Calculated properties

formula; space group; system; method; remark; result
Sc₄PdCo₃; No. 166; -; MACE-MPA-0 (machine-learned potential); -; formation energy per atom -0.5 eV/atom
SnHg3Se4; I-42m; +2% uniaxial strain along [100]; r2SCAN; -; mean atomic volume 32 Å³ per atom
BaAgNaSe₂; No. 67; on the lattice of BaAgCuSe2; HSE06; -; calculated band gap 1.9 eV
chalcopyrite LiGaTe₂; -; -; rSCAN; doubtful; effective mass of electrons 0.54 m_0
Lu₄Sc₂CoO₁₂; No. 1; -; r2SCAN; -; magnetic moment per atom 0.2 μB/atom
CdPbAs2; Amm2; -; LAK; doubtful: it includes the strain energy of another functional's geometry; formation energy per atom 0.0 eV/atom
HfNb₂Si₃Ge₃; No. 5; -; PBEsol; -; formation energy per atom -0.5 eV/atom
NiPd₇Al₈; No. 8; -; AM05; -; density of electronic states g(E) within roughly 0.4 eV on either side of the Fermi level 0.426 states/eV per atom
LaMnIrP₂; No. 22; -; MACE-MPA-0 (machine-learned potential); -; B0 84 GPa
Pb₃CdSe₄; No. 38; at 3 GPa; GW (G0W0 from HSE06); -; median optical transition energy E_med 3.365 eV
Sr3Cu2Fe2O5S2; I4/mmm; -2% biaxial strain in the (001) plane; r2SCAN; -; "length of lattice vector a 3.835 Å; c 26.95 Å; mass per unit volume 5.412 g cm⁻³; average nearest-neighbor distance 2.202 Å; shortest Cu–neighbor distance in the first coordination shell 2.392 Å; distance from Cu to its farthest first-shell neighbor 2.392 Å"
ordered Cd₂Sn₀.₅Si₀.₅O₄; No. 156; -; BLYP+D3; -; directional harmonic mean hole mass ⟨1/mh*⟩⁻¹ 1.639 m_0